Task: estimate the BEEF-vdW result for MnNi2Al4 in No. 166.
Answer: density of states N(E) averaged over approximately EF ± 0.2 eV 0.615 states/eV per atom, degree of spin polarisation around EF -63.54 % and maximum atom-resolved spin moment 1.915 μB

Task: estimate the SevenNet-0+D3(BJ) (machine-learned potential) result for orthorhombic lanthanum tantalate (under uniaxial strain of +3% in the [100] direction, other dimensions fixed).
Answer: strain energy 13.09 meV/atom and uniaxial stress (tension positive) 9.775 GPa

Experimentally, Sc2Si2O7 (C2/m) has a refractive index of 1.785 (at 589 nm, middle principal value).
Task: estimate the HSE06+BSE result for thortveitite (scandium disilicate).
Answer: binding energy Eb of the lowest-energy direct exciton 1.341 eV, optical gap (lowest bright exciton) 5.632 eV and n at 589 nm including e–h interaction 1.859

Task: estimate the r2SCAN meta-GGA result for Sn4Si7C in No. 6 ((010) biaxial strain, ε = +1%).
Answer: distance from C to its farthest first-shell neighbor 1.930 angstrom and out-of-plane strain ε⊥ for the (010) orientation -0.622 %